Sr2ZnP2 (space group Cmc2_1, #36)
functional: r2SCAN+rVV10
rms displacement of Sr along the a axis at 298 K: 0.093 angstrom
rms displacement of Sr along the b axis at 298 K: 0.101 angstrom
rms vibrational amplitude of strontium in the c direction at 298 K: 0.102 angstrom
rms displacement of Zn along the a axis at 298 K: 0.089 angstrom
rms displacement of Zn along the b axis at 298 K: 0.130 angstrom
rms vibrational amplitude of zinc in the c direction at 298 K: 0.132 angstrom

CsAg2I3 (space group Pnma, #62)
functional: r2SCAN+rVV10
rms displacement of Cs along the a axis at 298 K: 0.262 angstrom
rms displacement of Cs along the b axis at 298 K: 0.175 angstrom
rms vibrational amplitude of cesium in the c direction at 298 K: 0.228 angstrom
rms displacement of Ag along the a axis at 298 K: 0.232 angstrom
rms displacement of Ag along the b axis at 298 K: 0.175 angstrom
rms vibrational amplitude of silver in the c direction at 298 K: 0.217 angstrom

InSbTe2 (space group R3m, #160)
functional: r2SCAN+rVV10
rms vibrational amplitude of indium in the c direction at 298 K: 0.168 angstrom
In RMS displacement ⊥ c at 298 K: 0.165 angstrom
rms vibrational amplitude of antimony in the c direction at 298 K: 0.135 angstrom
Sb RMS displacement ⊥ c at 298 K: 0.130 angstrom
rms vibrational amplitude of tellurium in the c direction at 298 K: 0.132 angstrom
Te RMS displacement ⊥ c at 298 K: 0.126 angstrom

Ag2ZnSiTe4 (space group I-4)
functional: r2SCAN+rVV10
rms vibrational amplitude of tellurium in the c direction at 298 K: 0.134 angstrom
Te RMS displacement ⊥ c at 298 K: 0.123 angstrom

HgZn3O4 (space group Pmn21)
functional: r²SCAN
rms displacement of Hg along the a axis at 298 K: 0.121 angstrom
rms displacement of Hg along the b axis at 298 K: 0.122 angstrom
rms vibrational amplitude of mercury in the c direction at 298 K: 0.119 angstrom
rms displacement of Zn along the a axis at 298 K: 0.095 angstrom
rms displacement of Zn along the b axis at 298 K: 0.096 angstrom
rms vibrational amplitude of zinc in the c direction at 298 K: 0.095 angstrom

BaSrMgSe3 (space group Pnma, #62)
functional: r2SCAN+rVV10
rms displacement of Mg along the a axis at 298 K: 0.101 angstrom
rms displacement of Mg along the b axis at 298 K: 0.102 angstrom
rms vibrational amplitude of magnesium in the c direction at 298 K: 0.106 angstrom
rms displacement of Se along the a axis at 298 K: 0.102 angstrom
rms displacement of Se along the b axis at 298 K: 0.106 angstrom
rms vibrational amplitude of selenium in the c direction at 298 K: 0.106 angstrom

Zr2Ni2AlBi (space group I-42d, #122)
functional: r²SCAN
rms vibrational amplitude of bismuth in the c direction at 298 K: 0.067 angstrom
Bi RMS displacement ⊥ c at 298 K: 0.064 angstrom

Na2PtO2 (space group Immm, #71)
functional: r²SCAN
rms displacement of O along the a axis at 298 K: 0.078 angstrom
rms displacement of O along the b axis at 298 K: 0.105 angstrom
rms vibrational amplitude of oxygen in the c direction at 298 K: 0.088 angstrom

MgIn (space group P4/mmm, #123)
functional: r²SCAN
rms vibrational amplitude of magnesium in the c direction at 298 K: 0.138 angstrom
Mg RMS displacement ⊥ c at 298 K: 0.130 angstrom
rms vibrational amplitude of indium in the c direction at 298 K: 0.126 angstrom
In RMS displacement ⊥ c at 298 K: 0.120 angstrom

Sc3GaO (space group Cmcm, #63)
functional: r²SCAN
rms displacement of O along the a axis at 298 K: 0.076 angstrom
rms displacement of O along the b axis at 298 K: 0.077 angstrom
rms vibrational amplitude of oxygen in the c direction at 298 K: 0.072 angstrom

Rb2PbO3 (space group Cmc21)
functional: r²SCAN
rms displacement of O along the a axis at 298 K: 0.143 angstrom
rms displacement of O along the b axis at 298 K: 0.149 angstrom
rms vibrational amplitude of oxygen in the c direction at 298 K: 0.131 angstrom

BaSrPtO3 (space group C2/m, #12)
functional: r²SCAN
rms displacement of Ba along the a axis at 298 K: 0.074 angstrom
rms displacement of Ba along the b axis at 298 K: 0.081 angstrom
rms vibrational amplitude of barium in the c direction at 298 K: 0.084 angstrom
rms displacement of Sr along the a axis at 298 K: 0.088 angstrom
rms displacement of Sr along the b axis at 298 K: 0.089 angstrom
rms vibrational amplitude of strontium in the c direction at 298 K: 0.096 angstrom